Computed values

Task: estimate the hybrid DFT (HSE06) result for In substituting for Mo in MoO3-II [P21/m] (1 in 8) (remark: doubtful: it includes the strain energy of another functional's geometry).
Answer: substitution energy 7.2 eV

Task: estimate the r2SCAN+rVV10 result for Ru substituting for Rh in RhIn2 [P4/mmm] (substituted fraction x = 1/8).
Answer: substitution energy 0.7 eV

Q: What does PET-OMat-S (machine-learned potential) give for N substituting for As in In3AlP2As2 [Amm2] (substituted fraction x = 1/8)?
A: The substitution energy is 0.8 eV.

Task: estimate the MS0 result for Sn substituting for In (site 1 of 2) in InGaAs2 [I-42m] (substituted fraction x = 1/8) (remark: doubtful: it includes the strain energy of another functional's geometry).
Answer: substitution energy 0.9 eV